When Na$_{3}$SbO in P-1, #2 is calculated with r2SCAN+rVV10, the atomic volume is 21 Å³/atom.
When Zr2Fe2GeSi in Pmn21 is calculated with r2SCAN, the maximum atomic magnetic moment μ$_{max}$ is 2.48 μ_B, the saturation magnetic polarisation J$_{s}$ is 0.51 T, the absolute spin polarisation at the Fermi level is 22 % and the min(E$_{non}$-FM) − E$_{FM}$ is 32 meV per magnetic atom.
We ran HSE06+D3 on Cs2MgGeSe4 in P42/nnm and found that its atomic volume is 29 Å³/atom.
When CuHg$_{6}$Zn$_{8}$CmSe$_{8}$S$_{8}$ in Cm, #8 is calculated with r2SCAN+rVV10, the density is 6.41 g cm⁻³, the energy relative to the most stable decomposition products is 108 meV per atom and the atomization energy per atom is 2.91 eV per atom.
We ran r2SCAN on TiNbWPb in I4/mmm and found that its ΔE$_{f}$ is 0.0 eV per atom.
We ran r2SCAN+U+rVV10 on the (100) surface of Ti5Sn2O12 in P21/m and found that its valence band maximum below the vacuum level is 6.0 eV.
When the (0001) surface of Pd$_{2}$OsTe$_{6}$ in P-31m, #162 is calculated with RPBE (remark: on (0001), next to Te), the dissociative adsorption barrier of gas-phase H$_{2}$ (RPBE) is 1.21 eV, the E$_{TS}$ for H$_{2}$ dissociation in RPBE is 1.21 eV and the RPBE dissociative adsorption energy of H$_{2}$ (adjacent fragments) is 1.07 eV.
We ran r2SCAN on NiZnSi in P4/nmm and found that its magnetic moment is 0.0 μ_B/atom.
We ran PBEsol on the (11-21) surface of Pt$_{2}$ZrAl in P6$_{3}$/mmc, #194 and found that its work function is 4.3 eV.
We ran r2SCAN on LaAu5 in P6/mmm and found that its B$_{0}$ is 120 GPa.
We ran r2SCANh on OsAsP in Pmn2$_{1}$, #31 and found that its atomic volume is 16 Å³/atom.
We ran HSE06 on GaSiTe in R-3m, #166 and found that its calculated direct band gap is 1.63 eV and its calculated electronic band gap E$_{g}$ with SOC included is 1.08 eV.
We ran r2SCAN on the (10-10) surface of Hf$_{2}$Au in P6$_{3}$/mmc, #194 and found that its surface energy per unit area is 1.4 J/m^2.
We ran r2SCANh on Sr8ZrTi6TeO24 in P1 and found that its calculated band gap is 2.2 eV.
We ran the study of a defect in HSE06 (on r2SCAN's structures) on interstitial H in Ca3Sn2O7 in Cmc21 and found that its HSE06 donor ionisation energy of interstitial hydrogen (level below E$_{C}$) is 0.14 eV, its defect acceptor charge transition level (CTL) relative to E$_{V}$ from the HSE06 hybrid functional is 4.31 eV and its HSE06-calculated depth ΔE of the deepest defect level from the closer of E$_{c}$ and E$_{v}$ is 0.14 eV.
When ordered Mg$_{0.2}$Zn$_{0.8}$S in I-4m2, #119 is calculated with HSE06, the calculated direct band gap is 3.53 eV.
We ran r2SCAN on Hf$_{3}$Ta$_{3}$N$_{8}$ in P-6, #174 and found that its density is 10.14 g cm⁻³, its energy relative to the most stable decomposition products is 211 meV per atom, its atomization energy per atom is 7.19 eV per atom and its DOS(E$_{F}$) is 0.43 per eV per atom.
We ran r2SCAN+U (on a learned potential's structures, which DFT didn't relax again where its forces were small, with any size correction from that potential's own relaxations) on Mg3Ge3V2O12 in C2/c (ion: Cu, by: interstitial, directions: 1) (remark: here with no correction for the supercell's size) and found that its interstitial Cu migration barrier along the lowest-energy path is 0.7 eV.
When Ca2ZnAs2 in Cmc21 is calculated with HSE06, the calculated direct band gap is 1.67 eV and the calculated electronic band gap E$_{g}$ with SOC included is 1.44 eV.
When Hf$_{3}$CoPt$_{2}$SnSb$_{2}$ in Imm2, #44 is calculated with r2SCAN, the ΔE$_{f}$ is -0.8 eV per atom.
We ran r2SCAN+rVV10 on the (551) surface of In$_{2}$SiF$_{6}$ in Fm-3m, #225 and found that its surface energy per unit area is 0.2 J/m^2.
When CsZr$_{6}$Te$_{2}$ in I4/mmm, #139 is calculated with PBEsol, the density is 6.77 g cm⁻³, the energy relative to the most stable decomposition products is 71 meV per atom and the DOS(E$_{F}$) is 1.15 per eV per atom.
We ran r2SCAN on ScCuSn in P6$_{3}$mc, #186 and found that its magnetic moment is 0.0 μ_B/atom.
We ran r2SCAN on copper metaborate (CuB2O4) in Pccn and found that its magnetic moment is 0.0 μ_B/atom.
When Sc$_{2}$Ti$_{2}$N$_{3}$ in C2/m, #12 is calculated with r2SCAN, the magnetic moment is 0.2 μ_B/atom.
We ran the study of adsorption in HSE06+D4 (starting from r2SCAN+rVV10's structures) on the (100) surface of Ag$_{2}$CdSnSe$_{2}$S$_{2}$ in P2$_{1}$, #4 and found that its E$_{ads}$(O) from HSE06+D4 is 2.28 eV, its E$_{ads}$(S) from HSE06+D4 is -0.01 eV and its HSE06-D4 adsorption energy of O relative to that of S is 2.29 eV.
We ran r2SCAN+rVV10 on ordered Sn$_{0.2}$Si$_{0.8}$ in I4$_{1}$/a, #88 and found that its calculated band gap is 0.7 eV.
When Re$_{3}$Co in P6$_{3}$/mmc, #194 is calculated with r2SCAN, the calculated band gap is 0.0 eV.
When Mg$_{2}$Ti$_{4}$N$_{3}$ in R-3m, #166 is calculated with r2SCAN, the magnetic moment is 0.0 μ_B/atom.
We ran HSE06 on Sr$_{3}$Zr$_{2}$O$_{7}$ in I4/mmm, #139 and found that its calculated direct band gap is 5.03 eV and its calculated electronic band gap E$_{g}$ with SOC included is 4.75 eV.
We ran DD-r2SCANH with spin-orbit coupling on Zr$_{5}$Ti$_{7}$O$_{24}$ in Pc, #7 and found that its calculated band gap is 5.2 eV.
We ran r2SCAN on Li$_{15}$IrNb$_{2}$O$_{15}$ in C2/m, #12 and found that its ΔE$_{f}$ is -2.2 eV per atom.